First-principles data

zirconium rhodium arsenide (ZrRhAs) in F-43m by PBEsol → longitudinal sound velocity vl (polycrystalline) 5.527 km/s, aggregate shear-wave velocity VS 2.796 km/s, elastic-constant Debye temperature TD 354.0 K
cobalt nickel arsenide (CoNiAs) in F-43m, (110) surface, 7.6 Å slab by HSE06 → workfunction 4.79 eV
nickel tin antimonide (Ni3Sn2Sb2) in P1, neutral nickel vacancy defect (VNi) (next to 2 Ni, 3 Sb and 3 Sn), periodic cell with 35 atoms by PBEsol → density of states within about 0.4 eV of the Fermi energy 0.433 states/eV per atom
Sc4Ir7Ge6 in Im-3m, W substituting for Sc, 1 in 8 by HSE06 → energy of substitution 4.45 eV
titanium tantalum nitride (Ti5TaN6) in C2/m, (010) surface, 4.5 Å slab by vdW-DF-cx → density of states within about 0.2 eV of the Fermi energy 0.584 states/eV per atom
barium lanthanum ruthenium oxide (Ba2LaRuO6) in R-3, tantalum-for-barium substitution (TaBa), substitution level 1/6 by PET-OMat-S (machine-learned potential) → energy of substitution 0.42 eV
titanium tantalum germanide (Ti3Ta2Ge3) in P6_3/mcm, neutral germanium vacancy defect (VGe), periodic cell with 32 atoms by HSE06 → density of states within about 0.4 eV of the Fermi energy 0.476 states/eV per atom
Y2Pt4InGa intermetallic in P-3m1, (10-10) surface, 3.8 Å slab by r2SCAN (remark: doubtful) → density of states within about 0.2 eV of the Fermi energy 0.562 states/eV per atom
thorium palladium germanide (ThPd2Ge2), thin (100)-oriented layer, ~8 Å thick, outermost Ge replaced by Sn by r2SCAN → density of states within about 0.2 eV of the Fermi energy 0.590 states/eV per atom
luzonite (Cu3AsS4), indium-for-copper substitution (InCu) (site 1 of 2), substitution level 1/12 by vdW-DF2 → density of states within about 0.4 eV of the Fermi energy 0.295 states/eV per atom
MgTiZn6 in P4/mmm, Cd substituting for Mg, 1 in 4 by AM05 → density of states within about 0.4 eV of the Fermi energy 0.513 states/eV per atom
CdHg4SSe4 in Imm2 by SevenNet-l3i5 (machine-learned potential) → incompressibility 45 GPa
SbPS4 (antimony thiophosphate) in C222_1, (110) surface, 10.9 Å slab by SCAN (remark: doubtful: the cells may differ in a second way, such as a distortion that only some of them made, so their differences needn't come from the stated change) → IP 6.40 eV
Pb2Sn2HgS5 in Cm, (010) surface, 8.3 Å film by HSE06 → calculated E_gap 1.99 eV
barium uranium copper oxide (Ba2UCuO6) in I4/m, fluorine-for-oxygen substitution (FO) (4-fold site), substitution level 1/18 by HSE06 → calculated ε(lowest unoccupied) − ε(highest occupied) 0.413 eV, net spin magnetization integrated over the cell 2 Bohr magnetons, largest atomic spin magnetic moment 0.735 Bohr magnetons
CaMg4Au2 intermetallic in P4_2/mnm by HSE06 → density of states within about 0.4 eV of the Fermi energy 0.340 states/eV per atom